Relaxed structures from a DFT study of a Ga dangling bond (backed by three As) near the interface of Al2O3 on In0.5Ga0.5As(110)

They can include metastable forms and reference structures, such as a clean host or a free molecule. Learned potentials proposed many of the starting structures, and made any amorphous part.

A reaction's end (Al60As54FGa30H5In24O90), relaxed in r2SCAN under constraints:
264
Lattice="11.849 0 0 0 12.4576 0 0.4713 -0.3127 30.4117" pbc="T T T"
As 1.635 4.117 0.132
As 1.61 8.226 0.175
As 7.35 8.27 0.165
As 1.612 12.424 0.309
As 7.815 4.157 0.435
Ga 3.075 6.184 0.476
Ga 9.064 1.912 0.647
Ga 8.889 6.469 0.66
Ga 8.924 10.042 0.717
Ga 2.717 10.29 0.812
As 7.717 12.29 0.794
Ga 2.739 2.083 0.854
H 8.519 12.302 2.079
In 0.206 4.119 2.346
In 0.26 8.213 2.428
In 6.099 4.155 2.486
In 6.043 8.2 2.45
In 0.149 12.344 2.494
As 10.472 2.021 2.634
As 4.438 2.106 2.611
As 4.416 6.154 2.569
As 10.425 6.193 2.555
As 4.389 10.244 2.601
As 10.426 10.23 2.639
In 5.825 12.387 2.684
Ga 8.981 1.995 4.648
As 1.674 4.095 4.567
As 7.641 4.081 4.611
Ga 3.107 6.131 4.649
Ga 9.015 6.161 4.625
As 1.724 8.197 4.609
As 7.61 8.214 4.576
As 1.711 12.374 4.62
Ga 3.044 2.031 4.683
Ga 3.053 10.284 4.686
Ga 8.97 10.288 4.65
As 7.581 12.377 4.662
As 4.416 1.995 6.747
As 10.341 1.979 6.72
In 6.04 4.058 6.704
In 11.938 4.06 6.66
As 4.433 6.122 6.723
As 10.343 6.135 6.709
In 6.032 8.198 6.681
In 11.936 8.21 6.654
As 4.441 10.284 6.722
As 10.342 10.294 6.7
In 11.946 12.369 6.687
In 6.019 12.377 6.769
As 1.673 8.203 8.742
Ga 3.027 1.985 8.809
Ga 8.989 1.975 8.81
As 7.622 4.043 8.799
As 1.657 4.052 8.774
Ga 3.035 6.124 8.764
Ga 8.985 6.123 8.79
As 7.628 8.2 8.766
Ga 3.044 10.276 8.762
Ga 8.982 10.286 8.769
As 1.678 12.355 8.779
As 7.62 12.362 8.836
As 4.425 6.106 10.802
In 6.02 8.177 10.84
In 11.93 8.197 10.829
As 4.443 10.264 10.792
As 10.32 10.275 10.837
In 5.998 -0.089 10.905
In 11.937 -0.108 10.868
As 4.388 1.964 10.886
As 10.323 1.963 10.907
In 6.004 4.02 10.869
In 11.937 4.029 10.888
As 10.333 6.108 10.876
Ga 8.866 10.298 12.844
As 1.733 4.032 12.946
Ga 3.084 6.107 12.861
Ga 8.912 6.077 12.92
As 1.72 8.185 12.871
Ga 3.122 10.254 12.858
As 1.732 12.309 12.925
As 7.52 -0.088 13.03
Ga 3.081 1.946 13.004
Ga 8.933 1.954 12.986
As 7.537 4.019 12.997
As 7.569 8.168 12.951
In 11.799 8.174 14.803
As 10.239 10.234 14.833
As 10.325 6.039 14.943
As 4.482 10.297 14.926
In 11.831 12.289 14.865
As 10.428 1.983 14.984
In 12.016 4.034 15.039
As 4.348 6.102 14.981
As 4.424 1.937 15.146
In 5.98 4.027 15.147
In 5.978 8.151 15.06
In 6.181 -0.075 15.353
Ga 2.648 10.053 16.542
Ga 2.572 6.371 16.678
Ga 8.937 10.243 16.925
As 1.58 -0.175 16.956
Ga 2.8 1.968 17.017
As 7.907 3.793 16.997
Ga 8.983 5.994 17.015
As 1.101 8.245 17.069
As 7.571 8.052 17.177
Ga 9.604 1.723 17.331
As 1.485 4.187 17.32
As 7.82 -0.054 17.445
H 3.484 9.701 17.951
H 4.216 10.588 17.959
H 7.144 3.922 18.299
O 3.541 6.672 18.314
O 10.357 9.989 18.283
F 4.863 11.327 18.297
O 10.797 2.808 18.464
O 9.971 5.532 18.845
O 3.389 1.47 18.89
O 10.484 0.484 19.037
O 4.98 4.096 19.122
Al 11.335 4.425 19.082
Al 11.015 11.344 19.199
Al 2.121 0.141 19.315
Al 3.794 5.322 19.398
Al 3.885 7.898 19.542
Al 7.069 8.463 19.626
O 5.212 9.054 19.567
Al 9.767 9.109 19.729
O 8.092 9.883 19.702
O 0.812 11.177 19.759
O 8.789 7.665 19.862
Al 11.18 1.822 19.975
Al 4.034 2.703 19.977
O 2.786 4.108 20.224
Al 4.929 10.713 20.203
O 6.413 11.596 20.198
O 1.122 1.37 20.276
Al 9.015 6.034 20.251
O 2.308 8.393 20.323
O 3.217 11.312 20.262
O 5.962 2.32 20.377
Al 6.25 4.04 20.373
O 0.724 5.722 20.411
O 7.359 5.405 20.53
O 4.547 6.542 20.492
Al 1.929 10.13 20.571
O 10.962 3.618 20.741
O 11.3 8.552 20.677
Al 6.402 0.73 20.811
O 10.106 10.765 20.766
Al 8.153 11.222 20.789
Al 0.808 7.413 20.892
O 8.132 0.58 21.129
O 6.723 7.968 21.393
Al 1.673 4.634 21.492
Al 5.95 6.349 21.594
O 10.721 1.211 21.711
O 3.567 2.174 21.671
Al 1.879 1.805 21.801
O 5.446 4.52 21.899
O 9.847 5.949 21.871
Al 11.203 9.97 21.98
O 5 10.238 22.046
O 5.278 0.473 22.085
O 1.209 9.975 22.172
Al 9.072 1.438 22.272
Al 10.241 4.223 22.25
O 7.808 10.495 22.417
O 1.16 3.219 22.53
Al 6.461 9.302 22.521
O 8.783 3.167 22.633
O 2.638 5.461 22.714
O 0.589 7.098 22.71
O 1.452 0.516 22.97
Al 4.841 2.008 23.006
Al 10.647 7.173 23.001
Al 11.51 0.432 23.081
O 5.211 6.612 23.166
O 10.44 8.9 23.185
Al 4.784 11.628 23.202
Al 4.335 5.051 23.332
O 11.061 11.258 23.311
O 8.969 0.452 23.739
O 11.162 4.41 23.732
Al 1.987 9.685 23.731
O 2.908 8.201 23.825
O 6.471 1.994 23.906
Al 1.979 6.641 23.916
Al 7.975 11.4 23.965
Al 7.623 3.32 24.126
O 4.293 3.445 24.056
O 3.235 10.913 24.135
O 4.117 0.756 24.163
O 6.137 8.773 24.16
O 6.271 11.702 24.184
Al 0.493 3.018 24.316
O 11.212 1.576 24.386
Al 4.547 7.677 24.393
Al 2.379 0.589 24.497
O 10.146 6.734 24.627
Al 10.731 10.051 24.606
O 6.96 4.783 24.654
O 3.614 6.05 24.909
O 0.714 9.697 24.922
O 2.086 2.262 24.971
O 8.877 10.28 24.97
Al 9.534 1.293 25.249
Al 6.006 0.674 25.279
Al 11.254 5.36 25.273
O 8.848 2.934 25.364
O 0.925 6.422 25.397
Al 3.714 2.821 25.594
O 12.11 3.864 25.876
Al 6.572 8.55 25.878
O 2.085 -0.177 26.049
O 7.727 0.478 25.971
Al 3.354 11.046 25.97
O 7.541 7.05 26.061
O 4.841 8.206 26.118
Al 9.292 7.06 26.158
O 5.028 1.826 26.35
Al 6.874 5.346 26.284
O 4.956 11.503 26.318
O 10.79 10.343 26.38
Al 3.8 5.639 26.641
O 3.009 4.018 26.752
O 10.213 5.673 26.769
O 2.544 9.735 26.825
Al 0.673 9.971 26.774
Al 8.999 10.121 26.796
O 10.107 1.429 26.899
O 7.15 9.846 26.926
O 5.393 5.463 27.073
Al 1.202 6.846 27.145
Al 9.003 3.077 27.164
Al 1.341 3.695 27.277
O 9.468 8.393 27.295
O 2.921 6.991 27.434
O 7.753 4.342 27.484
Al 3.762 8.59 27.513
O 12.168 8.303 27.589
Al 7.933 0.363 27.735
Al 5.776 10.76 27.704
Al 1.78 0.34 27.823
O 0.962 1.993 27.824
O 0.759 5.304 27.959
O 0.515 11.482 27.962
O 9.09 11.489 27.99
Al 4.976 1.239 28.098
O 6.297 -0.097 28.318
O 3.408 0.582 28.273
Al 11.106 1.876 28.259
O 8.048 2.019 28.271
O 10.422 3.528 28.325
Al 10.873 5.233 28.358
O 4.754 9.605 28.488
Al 10.685 8.273 28.63
Al 6.96 3.354 28.85
Al 10.741 11.501 28.793
O 5.438 2.609 29.03
O 10.522 6.626 29.362
O 10.71 0.727 29.518
O 10.595 9.832 29.498
H 4.619 5.88 29.743

A reaction's end (Al60As54FGa30H5In24O90), relaxed in r2SCAN:
264
Lattice="11.849 0 0 0 12.4576 0 0.4713 -0.3127 30.4117" pbc="T T T"
As 1.676 4.137 0.122
As 1.644 8.241 0.175
As 7.362 8.271 0.18
As 1.649 12.445 0.3
As 7.818 4.148 0.423
Ga 3.114 6.204 0.475
Ga 9.074 1.904 0.644
Ga 8.896 6.461 0.661
Ga 8.941 10.034 0.73
Ga 2.789 2.106 0.837
Ga 2.752 10.307 0.797
As 7.733 12.285 0.801
H 8.546 12.301 2.08
In 0.246 4.139 2.334
In 0.295 8.23 2.427
In 6.136 4.178 2.497
As 10.457 6.209 2.545
In 6.072 8.225 2.468
In 0.192 12.369 2.487
As 10.506 2.042 2.616
As 4.476 2.131 2.611
As 4.452 6.176 2.574
As 4.421 10.271 2.596
As 10.468 10.253 2.633
In 5.861 12.411 2.699
As 1.757 -0.043 4.616
Ga 9.033 2.034 4.641
As 1.718 4.133 4.56
As 7.694 4.121 4.613
Ga 9.068 6.199 4.626
As 1.765 8.233 4.612
As 7.665 8.254 4.574
As 7.634 -0.043 4.663
Ga 3.091 2.071 4.683
Ga 3.15 6.169 4.653
Ga 3.094 10.322 4.682
Ga 9.025 10.328 4.651
In 0.159 -0.03 6.69
As 10.399 2.034 6.712
As 4.479 2.05 6.743
In 0.149 4.113 6.66
In 6.101 4.114 6.71
As 4.491 6.177 6.723
As 10.403 6.188 6.712
In 0.147 8.263 6.672
In 6.09 8.251 6.675
As 4.498 10.337 6.711
As 10.406 10.35 6.699
In 6.078 -0.028 6.771
As 1.757 -0.029 8.772
As 7.688 -0.026 8.831
Ga 9.055 2.046 8.803
Ga 3.111 2.058 8.816
As 1.736 4.12 8.763
As 7.689 4.115 8.805
Ga 3.107 6.193 8.769
Ga 9.056 6.193 8.799
As 1.743 8.272 8.758
As 7.697 8.268 8.754
Ga 3.115 10.345 8.756
Ga 9.05 10.355 8.766
As 4.491 6.185 10.817
In 6.089 8.253 10.821
As 4.52 10.348 10.783
As 10.408 10.36 10.825
In 6.079 -0.006 10.905
In 12.015 -0.018 10.854
As 4.477 2.054 10.902
As 10.406 2.055 10.888
In 0.178 4.111 10.875
In 6.097 4.118 10.896
As 10.43 6.19 10.878
In 0.169 8.283 10.86
Ga 3.199 10.36 12.847
Ga 8.971 10.389 12.833
As 1.798 -0.053 12.919
As 1.803 4.117 12.945
Ga 3.155 6.195 12.883
As 1.807 8.288 12.91
As 7.687 8.258 12.895
As 7.637 0.02 13.003
Ga 3.157 2.037 13.015
Ga 9.024 2.062 12.964
As 7.655 4.146 13.017
Ga 9.065 6.199 12.956
In 11.874 -0.082 14.839
As 4.685 10.442 14.827
As 10.302 10.313 14.856
As 10.471 2.071 14.989
In 12.071 4.111 15.022
As 4.419 6.202 14.996
As 10.498 6.208 15.009
In 6.099 8.22 14.976
In 12.01 8.374 14.957
In 6.047 4.124 15.134
As 4.486 2.039 15.164
In 6.298 0.065 15.305
Ga 3.039 10.475 16.59
Ga 2.632 6.47 16.719
As 1.612 -0.017 16.93
Ga 8.94 10.272 16.917
Ga 2.836 2.083 17.038
As 7.951 3.851 16.994
Ga 9.062 6.035 17.011
H 4.336 8.413 17.034
As 7.624 8.068 17.148
As 1.503 8.607 17.158
Ga 9.636 1.764 17.336
As 1.496 4.289 17.307
As 7.844 -0.007 17.439
H 4.985 8.546 17.375
F 4.365 10.899 18.152
H 7.168 4.046 18.279
O 10.322 9.977 18.289
O 3.476 6.598 18.425
O 10.849 2.827 18.473
O 3.382 1.454 18.904
O 9.983 5.542 18.872
O 10.482 0.49 19.022
Al 11.355 4.448 19.127
O 4.947 4.058 19.159
Al 10.951 11.334 19.223
Al 2.087 0.134 19.316
Al 3.746 5.249 19.47
Al 7.02 8.402 19.63
O 5.158 8.941 19.582
Al 3.833 7.801 19.665
Al 9.711 9.085 19.72
O 8.018 9.843 19.67
O 0.757 11.166 19.734
O 8.739 7.635 19.875
Al 4.796 10.665 19.94
Al 11.168 1.818 19.984
Al 4.013 2.659 20.015
O 6.271 11.571 20.044
O 1.097 1.354 20.293
O 2.73 4.039 20.264
Al 8.986 6.005 20.262
O 3.135 11.317 20.285
O 5.928 2.28 20.378
Al 6.226 3.994 20.4
O 0.685 5.685 20.417
O 2.267 8.361 20.393
O 7.335 5.359 20.546
O 4.494 6.451 20.588
Al 1.861 10.116 20.573
O 11.25 8.518 20.668
Al 8.04 11.175 20.749
Al 6.308 0.666 20.758
O 10.937 3.596 20.765
O 10.035 10.728 20.758
Al 0.758 7.382 20.918
O 8.04 0.507 21.098
O 6.68 7.908 21.399
Al 1.615 4.586 21.522
Al 5.937 6.285 21.643
O 10.654 1.169 21.695
O 3.537 2.129 21.699
Al 1.848 1.766 21.823
O 5.437 4.454 21.939
O 9.8 5.908 21.885
Al 11.135 9.936 21.977
O 4.923 10.195 21.993
O 5.253 0.433 22.083
Al 8.992 1.375 22.239
O 1.137 9.954 22.169
Al 10.182 4.175 22.266
O 7.717 10.455 22.374
Al 6.358 9.267 22.487
O 8.722 3.11 22.615
O 1.115 3.172 22.556
O 2.592 5.42 22.726
O 0.535 7.053 22.721
O 1.396 0.473 22.974
Al 4.812 1.958 23.022
Al 10.594 7.134 23.012
Al 11.45 0.398 23.071
O 5.185 6.552 23.206
O 10.385 8.861 23.181
Al 4.736 11.567 23.153
O 10.994 11.224 23.302
Al 4.29 5.002 23.352
O 8.899 0.402 23.716
O 11.103 4.362 23.744
Al 1.934 9.649 23.718
O 2.856 8.162 23.82
O 6.427 1.944 23.92
Al 1.933 6.6 23.929
Al 7.912 11.342 23.931
Al 7.573 3.271 24.122
O 4.248 3.4 24.073
O 6.071 8.745 24.144
O 3.181 10.875 24.125
O 4.074 0.709 24.163
O 6.212 11.644 24.17
Al 0.438 2.964 24.331
O 11.149 1.529 24.384
Al 4.495 7.642 24.397
Al 2.336 0.537 24.495
O 6.935 4.745 24.65
O 10.1 6.697 24.634
Al 10.681 10.018 24.6
O 3.553 6.015 24.918
O 0.663 9.661 24.914
O 2.037 2.208 24.982
O 8.825 10.24 24.954
Al 9.46 1.234 25.24
Al 5.945 0.605 25.279
Al 11.205 5.319 25.28
O 8.8 2.886 25.357
O 0.874 6.384 25.404
Al 3.666 2.768 25.603
O 12.064 3.824 25.884
Al 6.525 8.521 25.858
O 2.043 -0.227 26.049
O 7.682 0.43 25.967
Al 3.316 11.002 25.957
O 7.493 7.019 26.053
O 4.796 8.172 26.119
Al 9.243 7.026 26.16
Al 6.832 5.31 26.276
O 4.916 11.47 26.313
O 4.992 1.784 26.353
O 10.742 10.316 26.373
Al 3.754 5.597 26.645
O 2.967 3.974 26.757
O 10.163 5.638 26.773
O 2.503 9.693 26.816
Al 0.631 9.94 26.765
Al 8.95 10.09 26.785
O 10.054 1.379 26.889
O 7.104 9.811 26.915
O 5.35 5.421 27.063
Al 1.159 6.81 27.149
Al 8.958 3.037 27.154
Al 1.3 3.659 27.282
O 9.424 8.363 27.291
O 2.878 6.95 27.441
O 7.711 4.305 27.48
Al 3.718 8.553 27.517
O 12.127 8.271 27.585
Al 7.895 0.327 27.732
Al 5.736 10.726 27.699
Al 1.745 0.304 27.822
O 0.924 1.957 27.825
O 0.714 5.267 27.962
O 0.48 11.445 27.961
O 9.047 11.449 27.99
Al 4.946 1.207 28.098
Al 11.064 1.835 28.237
O 6.26 -0.134 28.317
O 3.375 0.557 28.258
O 8.008 1.982 28.271
O 10.383 3.487 28.311
Al 10.827 5.194 28.357
O 4.71 9.576 28.487
Al 10.643 8.245 28.622
Al 10.703 11.468 28.782
Al 6.929 3.321 28.854
O 5.408 2.569 29.047
O 10.496 6.597 29.357
O 10.685 0.694 29.506
O 10.575 9.803 29.494
H 4.665 5.901 29.748

A reaction's end (Al60As54FGa30H5In24O90), relaxed in HSE06:
264
Lattice="11.849 0 0 0 12.4576 0 0.4713 -0.3127 30.4117" pbc="T T T"
As 1.634 4.119 0.154
As 1.613 8.219 0.194
As 7.356 8.26 0.175
As 1.617 12.423 0.319
As 7.816 4.141 0.434
Ga 3.081 6.179 0.491
Ga 9.072 1.905 0.643
Ga 8.899 6.458 0.658
Ga 8.941 10.028 0.715
Ga 2.718 10.286 0.834
As 7.744 12.279 0.825
Ga 2.739 2.082 0.876
H 8.562 12.29 2.104
In 0.211 4.117 2.361
In 0.265 8.206 2.441
In 6.108 4.15 2.489
In 6.056 8.196 2.459
In 0.155 12.344 2.498
As 10.482 2.018 2.633
As 4.453 2.101 2.622
As 4.434 6.15 2.578
As 10.433 6.187 2.559
As 4.405 10.24 2.61
As 10.441 10.227 2.641
In 5.835 12.383 2.685
Ga 8.987 1.993 4.644
As 1.679 4.094 4.576
As 7.645 4.08 4.612
Ga 9.02 6.161 4.627
As 1.728 8.195 4.617
As 7.614 8.215 4.584
As 1.714 12.373 4.623
Ga 3.052 2.028 4.69
Ga 3.115 6.13 4.655
Ga 3.06 10.284 4.691
Ga 8.977 10.289 4.65
As 7.585 12.376 4.662
As 10.353 1.981 6.714
In 6.045 4.06 6.7
In 11.944 4.063 6.665
As 4.445 6.126 6.728
As 10.354 6.137 6.71
In 6.037 8.202 6.685
In 11.941 8.213 6.657
As 4.452 10.287 6.725
As 10.353 10.297 6.702
In 0.104 12.371 6.688
As 4.427 1.996 6.752
In 6.026 12.379 6.768
As 1.673 8.21 8.743
As 7.621 -0.089 8.835
Ga 3.032 1.989 8.812
Ga 8.995 1.98 8.8
As 7.624 4.048 8.791
As 1.66 4.058 8.775
Ga 3.038 6.131 8.765
Ga 8.989 6.129 8.789
As 7.629 8.206 8.77
Ga 3.048 10.283 8.761
Ga 8.986 10.292 8.77
As 1.678 12.36 8.78
As 4.432 6.118 10.803
In 6.023 8.188 10.841
In 11.933 8.208 10.826
As 4.45 10.274 10.791
As 10.327 10.284 10.84
In 6.001 -0.08 10.901
In 11.94 -0.101 10.868
As 4.395 1.972 10.889
As 10.335 1.972 10.891
In 6.003 4.031 10.854
In 11.941 4.039 10.885
As 10.343 6.118 10.874
Ga 8.868 10.31 12.848
As 1.733 4.045 12.943
Ga 3.084 6.124 12.86
Ga 8.916 6.092 12.914
As 1.718 8.201 12.868
Ga 3.123 10.27 12.854
As 1.721 12.32 12.931
As 7.52 -0.075 13.025
Ga 3.078 1.953 13.005
Ga 8.933 1.966 12.957
As 7.537 4.033 12.973
As 7.566 8.179 12.953
In 11.809 8.191 14.804
As 10.244 10.246 14.841
As 10.433 2.005 14.945
As 10.329 6.061 14.942
As 4.5 10.314 14.913
In 11.825 12.302 14.879
In 12.014 4.056 15.027
As 4.345 6.116 14.983
As 4.422 1.947 15.145
In 5.964 4.038 15.098
In 5.978 8.162 15.06
In 6.19 -0.057 15.348
Ga 2.665 10.065 16.524
Ga 2.567 6.375 16.692
As 1.59 -0.169 16.949
Ga 8.95 10.258 16.942
Ga 2.797 1.974 17.024
As 7.87 3.836 16.952
Ga 8.972 6.024 17.008
As 1.114 8.266 17.065
Ga 9.525 1.798 17.245
As 7.567 8.081 17.181
As 1.458 4.185 17.321
As 7.823 -0.031 17.444
H 3.513 9.73 17.937
H 4.224 10.595 17.97
H 7.087 3.92 18.242
O 3.536 6.665 18.327
O 10.355 9.975 18.305
F 4.872 11.326 18.316
O 10.733 2.77 18.44
O 9.943 5.519 18.832
O 3.377 1.476 18.892
Al 11.275 4.375 19.036
O 10.475 0.445 19.082
O 4.98 4.092 19.134
Al 11.015 11.323 19.227
Al 2.112 0.136 19.317
Al 3.796 5.32 19.411
Al 3.882 7.894 19.551
Al 7.065 8.465 19.637
O 5.205 9.052 19.578
O 8.09 9.88 19.721
Al 9.761 9.103 19.751
O 0.819 11.164 19.76
O 8.782 7.659 19.86
Al 11.158 1.796 19.963
Al 4.027 2.702 19.984
O 2.787 4.107 20.225
Al 4.93 10.714 20.212
O 6.415 11.596 20.212
O 1.11 1.365 20.271
Al 9.011 6.029 20.252
O 2.312 8.397 20.33
O 3.217 11.312 20.266
O 5.961 2.321 20.39
Al 6.239 4.041 20.392
O 0.751 5.744 20.441
O 7.356 5.398 20.536
O 4.55 6.541 20.494
Al 1.935 10.129 20.578
O 10.943 3.611 20.708
O 11.294 8.539 20.7
Al 6.402 0.73 20.823
O 10.104 10.739 20.788
Al 8.151 11.219 20.807
Al 0.818 7.42 20.917
O 8.128 0.575 21.148
O 6.72 7.968 21.401
Al 1.678 4.643 21.491
Al 5.947 6.35 21.6
O 10.718 1.225 21.722
O 3.556 2.171 21.671
Al 1.864 1.81 21.792
O 5.442 4.527 21.908
O 9.853 5.944 21.864
Al 11.207 9.956 21.996
O 5.267 0.474 22.086
O 5 10.242 22.055
Al 10.251 4.217 22.234
O 1.213 9.966 22.176
Al 9.072 1.442 22.279
O 7.803 10.495 22.432
O 1.15 3.225 22.516
Al 6.457 9.304 22.529
O 8.786 3.169 22.634
O 2.637 5.458 22.726
O 0.594 7.108 22.73
O 1.444 0.526 22.968
Al 4.831 2.007 23.004
Al 10.653 7.169 23.001
Al 11.503 0.434 23.082
O 5.206 6.611 23.168
O 10.447 8.895 23.207
Al 4.782 11.632 23.207
Al 4.33 5.052 23.335
O 11.069 11.256 23.314
O 8.975 0.453 23.743
O 11.163 4.407 23.72
Al 1.985 9.684 23.739
O 2.907 8.202 23.838
O 6.466 1.997 23.9
Al 1.981 6.64 23.923
Al 7.973 11.408 23.976
Al 7.624 3.318 24.126
O 4.291 3.444 24.052
O 3.226 10.922 24.134
O 4.112 0.758 24.161
O 6.134 8.764 24.164
O 6.268 11.71 24.183
Al 0.491 3.016 24.301
O 11.21 1.577 24.386
Al 4.544 7.673 24.395
Al 2.374 0.59 24.49
O 10.143 6.72 24.619
Al 10.736 10.057 24.615
O 6.96 4.773 24.662
O 3.613 6.049 24.91
O 0.715 9.707 24.93
O 2.084 2.263 24.962
O 8.887 10.295 24.975
Al 9.537 1.3 25.244
Al 6.006 0.684 25.269
Al 11.255 5.356 25.263
O 8.845 2.932 25.365
O 0.925 6.416 25.398
Al 3.711 2.816 25.584
O 12.109 3.861 25.86
Al 6.571 8.532 25.879
O 2.081 -0.171 26.044
O 7.722 0.479 25.961
Al 3.347 11.053 25.969
O 7.542 7.035 26.06
Al 9.291 7.046 26.148
O 4.842 8.191 26.116
O 5.019 1.818 26.343
Al 6.869 5.333 26.288
O 4.951 11.493 26.311
O 10.792 10.331 26.391
Al 3.799 5.637 26.64
O 3.008 4.014 26.742
O 10.215 5.665 26.757
O 2.545 9.736 26.821
Al 0.675 9.966 26.778
Al 8.999 10.111 26.793
O 10.103 1.425 26.893
O 7.151 9.832 26.917
O 5.389 5.456 27.071
Al 1.201 6.837 27.144
Al 8.997 3.066 27.164
Al 1.338 3.689 27.255
O 9.467 8.38 27.281
O 2.919 6.989 27.431
O 7.743 4.324 27.487
Al 3.761 8.588 27.501
O 12.172 8.294 27.588
Al 7.929 0.355 27.721
Al 5.775 10.748 27.687
Al 1.778 0.34 27.818
O 0.959 1.993 27.82
O 0.76 5.29 27.951
O 0.518 11.48 27.959
O 9.084 11.482 27.979
Al 4.972 1.22 28.086
Al 11.103 1.872 28.25
O 6.297 -0.112 28.304
O 3.405 0.566 28.27
O 8.052 2.003 28.271
O 10.418 3.522 28.316
Al 10.873 5.225 28.343
O 4.759 9.594 28.473
Al 10.682 8.264 28.615
Al 6.96 3.33 28.849
Al 10.736 11.494 28.774
O 5.443 2.582 29.02
O 10.521 6.616 29.346
O 10.706 0.72 29.503
O 10.588 9.824 29.482
H 4.624 5.875 29.75
